Calculated properties

AlN(101̄0) (clean surface), reaction AsH3(g) → AsH2* + H* (dissociative adsorption; AsH2 goes to the Al atom and H to the N atom) at two top atoms that face each other across a trough (bare Al and bare N), calculated in a cell of 1.23 square nanometers
functional: r²SCAN+rVV10
TS bond length of the new As-Al bond: 2.55 angstrom
TS bond length of the new H-N bond: 1.78 angstrom
TS bond length of the scissile As-H bond: 1.57 angstrom
saddle-point imaginary-mode frequency (lower bound): 522 cm^-1